Calculated properties

Ba3SSe2 (Immm); PET-OMat-S (machine-learned potential); lowest optical phonon frequency at Γ (imaginary shown as negative) 64.36 cm⁻¹; Tr(κ_L)/3 at 300 K 3.705 W/(m·K); direction-averaged lattice contribution to the thermal conductivity at 300 K with every element isotopically pure 3.731 W/(m·K)